DFT results

Calculations on RbAgSiF6 (space group #149) with SevenNet-0+D3(BJ) (machine-learned potential) yield a volume per atom of 17.2 Å³ per atom.

With DFT (LDA), we obtain for AgCa2AlTe4 (space group #121) a volume per atom of 35.0 Å³ per atom.

Calculations on ordered Si1.5Sn0.5C (space group #156) with DFT (r2SCAN) yield a volume per atom of 15.3 Å³ per atom.

Calculations on Sc8Ru6CoRh (space group #65) with DFT (PBEsol) yield a volume per atom of 15.8 Å³ per atom.

With DFT (r2SCAN), we obtain for Mg3Sb2O8 (space group #64) a volume per atom of 11.9 Å³ per atom.

Calculations on Sn3P2Se6 (space group P-3) with DFT (r2SCAN) yield a volume per atom of 27.6 Å³ per atom.

Calculations on Nb4RuCo4Ni (space group P4/mmm) with PET-OMat-S (machine-learned potential) yield a volume per atom of 14.2 Å³ per atom.

Calculations on K7In5Sb4O16 (space group #3) with DFT (PBEsol) yield a volume per atom of 17.3 Å³ per atom.

Calculations on Si2C3 (space group #160) (under 2 GPa) with GFN1-xTB (tight binding) (remark: doubtful: it relaxed to a cell whose proportions differ from the given one's by over 8%) yield a volume per atom of 10.3 Å³ per atom.

Calculations on SrIr2O6 (space group #162) ([0001] axis strained uniaxially by +1.5%) with DFT (r2SCAN) yield a volume per atom of 14.2 Å³ per atom.

With DFT (PBEsol), we obtain for GdOH (space group #166) (+3% isotropic strain within the (0001) plane) a volume per atom of 13.5 Å³ per atom.

With DFT (PBEsol), we obtain for ordered ZnS0.25Se0.5Te0.25 (space group #21) a volume per atom of 22.8 Å³ per atom.